First-principles data

* ZrPbO3 (No. 55), P_i defect: r2SCAN, against HSE06's band edges donor depth below Ec 1.28 eV, acceptor level above the VBM 2.58 eV, depth ΔE of the deepest defect level from the closer of Ec and Ev 1.88 eV
* α-quartz SiO2, Fe_Si defect: r2SCAN, against HSE06's band edges donor depth below Ec 6.56 eV, acceptor level above the VBM 2.88 eV, depth ΔE of the deepest defect level from the closer of Ec and Ev 2.88 eV, defect PL peak position 3.67 eV, classical capture barrier 2.73 eV
* Hf3GeO8 (No. 121), P_i defect: r2SCAN, against HSE06's band edges donor depth below Ec 2.94 eV, acceptor level above the VBM 3.45 eV, depth ΔE of the deepest defect level from the closer of Ec and Ev 2.94 eV
* Al2HfO5 (Cmcm), Be on Al's site: r2SCAN, against HSE06's band edges donor depth below Ec 5.25 eV, acceptor level above the VBM 1.56 eV, depth ΔE of the deepest defect level from the closer of Ec and Ev 1.56 eV
* YTa3N6 (P21/m), interstitial Na: a hydrogen-like model (on r2SCAN's band mass) (remark: a hydrogen-like estimate) donor depth below Ec 0.00 eV, depth ΔE of the deepest defect level from the closer of Ec and Ev 0.00 eV
* wurtzite ZnS (P63mc), interstitial Ni: r2SCAN, against HSE06's band edges donor depth below Ec 1.80 eV, depth ΔE of the deepest defect level from the closer of Ec and Ev 1.64 eV
* In4ZnP4S (No. 160), Al_i defect: a hydrogen-like model (on r2SCAN's band mass) (remark: a hydrogen-like estimate) donor depth below Ec 0.01 eV
* HgAg2GeTe2S2 (No. 5), Pd_i defect: r2SCAN+rVV10, against HSE06's band edges donor depth below Ec 0.82 eV, depth ΔE of the deepest defect level from the closer of Ec and Ev 0.04 eV
* GeNb2O6 (C2/c), N on O's site: r2SCAN, against HSE06's band edges donor depth below Ec 1.70 eV, acceptor level above the VBM 1.03 eV, depth ΔE of the deepest defect level from the closer of Ec and Ev 1.03 eV, defect PL peak position 0.95 eV, classical capture barrier 0.25 eV
* Zn6VO16P3 (No. 1), Os_V defect: r2SCAN, against HSE06's band edges donor depth below Ec 2.19 eV, acceptor level above the VBM 4.09 eV, depth ΔE of the deepest defect level from the closer of Ec and Ev 2.19 eV, defect PL peak position 1.36 eV, classical capture barrier 0.28 eV
* V2Bi24O41 (No. 16), S_V defect: r2SCAN, against HSE06's band edges donor depth below Ec 0.36 eV, acceptor level above the VBM 2.44 eV, depth ΔE of the deepest defect level from the closer of Ec and Ev 0.36 eV
* Bi2O6S (No. 15), F_i defect: r2SCAN, against HSE06's band edges donor depth below Ec 2.70 eV, acceptor level above the VBM 1.33 eV, depth ΔE of the deepest defect level from the closer of Ec and Ev 1.33 eV